DFT results

* fluorinated bixbyite Y₂O₃(111) (3.1 bridging F/nm²) after adsorption of 2.1 HF/nm², periodic surface cell, 1.94 nm² in area: r2SCAN+rVV10 (remark: from a provisional projection) mean H-O ICOHP (added H bonded to 1 O) -9.39 eV, mean H-O bond order ICOBI (added H bonded to 1 O) 0.83
* HF/GeO₂(110) (rutile, 3.7 molecules nm⁻² adsorbed on the clean surface), periodic surface cell, 1.07 nm² in area: r2SCAN+rVV10 (remark: from a provisional projection; sensitive to the slab's thickness) mean H-O ICOHP (added H bonded to 1 O) -9.09 eV, mean H-O bond order ICOBI (added H bonded to 1 O) 0.74